* Ni$_{4}$Co$_{3}$Hf$_{2}$ (C2/m), -1.6% (010) biaxial strain: DFT (r2SCAN) magnetization M 0.48 μB per atom
* Fe2TeS6 (P42/mnm), at 15 GPa: rSCAN magnetization M 0.36 μB per atom
* RuTiSr$_{2}$O$_{6}$ (I4/mmm): hybrid DFT (HSE06) magnetization M 0.20 μB per atom
* C$_{4}$H$_{12}$Br$_{4}$CuN$_{2}$ (C2/c), P = 3 GPa: HISS magnetization M 0.04 μB per atom
* VMgBr$_{6}$ (R-3), -1.5% (0001) biaxial strain: DFT (r2SCAN) magnetization M 0.12 μB per atom
* Ni$_{3}$Pu (R-3m): DFT (PBEsol) (remark: doubtful) magnetization M 1.13 μB per atom
* GaFeRbF$_{6}$ (P312): PBE0 magnetization M 0.44 μB per atom
* Al$_{3}$Ni$_{2}$Co$_{3}$Ti$_{2}$ (P4mm): DFT (r2SCAN) magnetization M 0.30 μB per atom